r2SCAN meta-GGA gives vacancy-ordered double perovskite Cs2SnCl6 a Hill shear modulus of 6.45 GPa, an E_Hill of 16.39 GPa, a stiffness matrix element C11 of 18.13 GPa, a stiffness matrix element C12 of 8.77 GPa and a stiffness matrix element C44 of 8.00 GPa.
PBEsol+U predicts that BiMn2SbO6 (space group R3) (spins ferromagnetic) has an average volume per atom of 12.3 Å³ per atom.
SevenNet-l3i5 (machine-learned potential) gives GaAl5PAs5 (space group P3m1) (-1.5% biaxial strain in the (0001) plane) an average volume per atom of 18.1 Å³ per atom.
DFT (PBEsol) predicts that Al3B3N5P (space group Amm2) has a computed band gap of 0.99 eV.
r2SCAN meta-GGA predicts that calcite-type FeBO3 (spins alternating (0001) planes) has a magnetization M of 0.00 μB per atom.
DFT (PBE) gives Li5SbO (space group F-43m) an electron band mass of 0.12 m_e.
WC gives ScHfSi (space group P63/mmc) a softest optical mode frequency at q = 0 (negative if unstable) of 102.3 cm^-1.
DFT-LDA gives Hf3S4Se2 (space group P3m1) an average volume per atom of 21.5 Å³ per atom.